First-principles data

r2SCAN+rVV10 gives 73TiO2·27HfO2 glass (remark: a learned potential made the glass) a mean Born effective charge (BEC) on hafnium atoms of 5.39 e, a mean Born effective charge (BEC) on oxygen atoms of -2.59 e and a mean Born effective charge (BEC) on titanium atoms of 5.09 e.
r2SCAN+rVV10 predicts that Al0.72Si0.28O0.82N0.547 glass (remark: a learned potential made the glass) has a mean Born effective charge (BEC) on aluminum atoms of 2.75 e, a mean Born effective charge (BEC) on nitrogen atoms of -2.27 e, a mean Born effective charge (BEC) on oxygen atoms of -1.96 e and a mean Born effective charge (BEC) on silicon atoms of 3.11 e.
r2SCAN+rVV10 predicts that 66.3SiO2·28.4GeO2·5.3Na2O glass (remark: a learned potential made the glass) has a mean Born effective charge (BEC) on germanium atoms of 3.23 e, a mean Born effective charge (BEC) on sodium atoms of 1.09 e, a mean Born effective charge (BEC) on oxygen atoms of -1.62 e and a mean Born effective charge (BEC) on silicon atoms of 3.21 e.
r2SCAN+rVV10 gives 90.1HfO2·9.9La2O3 glass (remark: a learned potential made the glass) a mean Born effective charge (BEC) on hafnium atoms of 4.93 e, a mean Born effective charge (BEC) on lanthanum atoms of 4.30 e and a mean Born effective charge (BEC) on oxygen atoms of -2.52 e.
r2SCAN+rVV10 predicts that Ge30Te22Se48 glass (remark: a learned potential made the glass) has a mean Born effective charge (BEC) on germanium atoms of 2.33 e, a mean Born effective charge (BEC) on selenium atoms of -1.41 e and a mean Born effective charge (BEC) on tellurium atoms of -0.14 e.
r2SCAN+rVV10 predicts that 7.3Bi2O3·4.5Al2O3·88.3TeO2 glass (remark: a learned potential made the glass) has a mean Born effective charge (BEC) on aluminum atoms of 3.25 e, a mean Born effective charge (BEC) on bismuth atoms of 4.43 e, a mean Born effective charge (BEC) on oxygen atoms of -2.20 e and a mean Born effective charge (BEC) on tellurium atoms of 4.25 e.
r2SCAN+rVV10 gives 85HfO2·15TiO2 glass (remark: a learned potential made the glass) a mean Born effective charge (BEC) on hafnium atoms of 5.11 e, a mean Born effective charge (BEC) on oxygen atoms of -2.53 e and a mean Born effective charge (BEC) on titanium atoms of 4.81 e.
r2SCAN+rVV10 predicts that amorphous Si90Zr10 oxide (remark: a learned potential made the glass; the cells have voids) has a mean Born effective charge (BEC) on oxygen atoms of -1.69 e, a mean Born effective charge (BEC) on silicon atoms of 3.28 e and a mean Born effective charge (BEC) on zirconium atoms of 4.24 e.
r2SCAN+rVV10 predicts that (Ga2O3)0.57(In2O3)0.43 glass (remark: a learned potential made the glass) has a mean Born effective charge (BEC) on gallium atoms of 2.96 e, a mean Born effective charge (BEC) on indium atoms of 3.27 e and a mean Born effective charge (BEC) on oxygen atoms of -2.06 e.
r2SCAN+rVV10 predicts that Ge20Si14Sb20Te46 glass (remark: a learned potential made the glass) has a mean Born effective charge (BEC) on germanium atoms of 1.55 e, a mean Born effective charge (BEC) on antimony atoms of 1.39 e, a mean Born effective charge (BEC) on silicon atoms of 1.31 e and a mean Born effective charge (BEC) on tellurium atoms of -1.69 e.
r2SCAN+rVV10 gives amorphous Si54Al25B14Ti7 oxide (remark: a learned potential made the glass) a mean Born effective charge (BEC) on aluminum atoms of 2.72 e, a mean Born effective charge (BEC) on boron atoms of 2.22 e, a mean Born effective charge (BEC) on oxygen atoms of -1.66 e, a mean Born effective charge (BEC) on silicon atoms of 3.24 e and a mean Born effective charge (BEC) on titanium atoms of 3.83 e.
r2SCAN+rVV10 gives 58HfO2·42SrO glass (remark: a learned potential made the glass) a mean Born effective charge (BEC) on hafnium atoms of 4.55 e, a mean Born effective charge (BEC) on oxygen atoms of -2.34 e and a mean Born effective charge (BEC) on strontium atoms of 2.53 e.